Calculated properties

BaSrAg4Ge2Si2 [Amm2], +1.5% biaxial strain in the (001) plane; DFT (PBEsol); mean atomic volume 21 A^3/atom
WCo4Al3 [I4/mmm]; DFT (PBEsol); mean atomic volume 12 A^3/atom
PtIrSi [P4/nmm]; HISS+SOC; mean atomic volume 15 A^3/atom
MnCo2Pd [P4mm], P = 3 GPa; DFT (PBEsol); mean atomic volume 12 A^3/atom